Calculated properties

According to r2SCAN, orthorhombic Y₄CdAuZn₂ in Pmm2, No. 25 has a longest distance from Au to its first shell of neighbours of 3.131 Å.